{"compound": "La2CuSi3", "space_group": "Imm2", "method": "r2SCAN", "volume [Å³ per atom]": 21.3}
{"compound": "VCo4Ga5", "space_group": "P4/mmm, No. 123", "method": "r2SCAN", "bulk elastic modulus [GPa]": 157}
{"compound": "BaScAu", "space_group": "P4/nmm, No. 129", "method": "r2SCAN", "DOS at EF with SOC [per eV per atom]": 1.16}
{"compound": "Hf2TiFe3", "space_group": "P4/mmm, No. 123", "method": "r2SCAN", "DOS at EF with SOC [per eV per atom]": 0.31, "cohesive energy including spin-orbit coupling [eV per atom]": 5.22}